DFT results

GePt3Si (Cmcm) was studied in DFT-LDA (remark: doubtful: it includes the strain energy of another functional's geometry), where its ΔE_mix vs. Cmcm Pt3Ge2 and Cmcm Pt3Si2 equals -13.64 meV atom⁻¹.